Crystal	Symmetry	System	Method	Remark	Density of states within about 0.2 eV of the Fermi level [states/eV per atom]
Zr₂CO	P4/mmm	(110) slab, 4.6 Å thick film	r²SCAN	-	0.448
Zr₃N₂	R3̄c	(0001) slab, 7.8 Å thick film	r²SCAN	doubtful	0.442
TiGeSi	C2/c	(010) surface, 8.3 Å film	PBEsol	-	0.538
GaAl2	C2/m	(100) surface, 21.1 Å film	rSCAN	doubtful	0.365